vdW-DF-cx predicts that BiGeTe3 in P-31m has a vacuum level difference across the freestanding monolayer of 0.00 eV.
r2SCAN+rVV10 gives Sb2OS2 in P4/nmm a vacuum level difference across the freestanding monolayer of 0.00 eV.
r2SCAN+rVV10 gives Sb2Te2S in R-3m a vacuum level difference across the freestanding monolayer of 0.00 eV.
vdW-DF-cx gives BiSbTe3 in R3m a vacuum level difference across the freestanding monolayer of 0.05 eV.